Computed values

PBEsol predicts that Si_C (site 2 of 2) in LiC2O2 (C2/m) (1 in every 20 substituted) has a substitution energy of -0.15 eV. r2SCAN predicts that Ge_As (9-fold site) in CaRh6As4 (P-6m2) (1 in every 12 substituted) has a substitution energy of -0.29 eV. r2SCAN+rVV10 predicts that Pt_Rh in CuRhSiS4 (Imma) (1 in every 4 substituted) has a substitution energy of 1.45 eV. r2SCAN predicts that B_Si in Li2CdSiO4 (Pmn2_1) (1 in every 4 substituted) has a substitution energy of 4.35 eV. r2SCAN gives Co_Sn in rocksalt SnSe (Fm-3m) (1 in every 16 substituted) (remark: doubtful: the cells may differ in a second way, such as a distortion that only some of them made, so their differences needn't come from the stated change) a substitution energy of 1.03 eV. MACE-MPA-0 (machine-learned potential) predicts that Sn substituting for P in CaAuP (P63/mmc) (1 in 8) has a substitution energy of 1.00 eV. MACE-MPA-0+D3(BJ) (machine-learned potential) gives Pb_Ge in Sc2GeSe4 (I4_1/amd) (1 in every 4 substituted) a substitution energy of -0.24 eV. rMS-RPBEl gives Hf_Sc in orthorhombic LaScO3 (1 in every 8 substituted) (remark: doubtful: it includes the strain energy of another functional's geometry) a substitution energy of 1.66 eV. PET-OMat-S (machine-learned potential) predicts that Zn_Al in Ti3Al (I4/mmm) (1 in every 9 substituted) has a substitution energy of 0.53 eV. OFR2 gives Pd_Au in FeAuSb4 (P2_1/c) (1 in every 4 substituted) (remark: doubtful: it includes the strain energy of another functional's geometry) a substitution energy of -0.54 eV. HSE06 predicts that Cr_Ti in TiAlN (I-4m2) (1 in every 10 substituted) has a substitution energy of 0.82 eV. r2SCAN gives a vanadium-for-hafnium substitution in NaBiHf2O6 (C2/m) (1 in every 6 substituted) (remark: doubtful) a substitution energy of 2.37 eV. LDA gives Sb substituting for S in Rb2Zn3S4 (Ibam) (1 in 16) (remark: doubtful: it includes the strain energy of another functional's geometry) a substitution energy of 3.24 eV. optPBE-vdW gives Ni_Al in LaGa6Al (P4/mmm) (1 in every 4 substituted) (remark: doubtful: it includes the strain energy of another functional's geometry) a substitution energy of -0.98 eV. MACE-MPA-0 (machine-learned potential) gives Si_N (next to 2 Ga and 2 In) in ordered In0.2Ga0.8N (Imm2) (1 in every 15 substituted) a substitution energy of 3.55 eV. PET-OMat-S (machine-learned potential) gives Mn_Ir in Ir4Ni (C2/m) (1 in every 24 substituted) a substitution energy of -0.54 eV.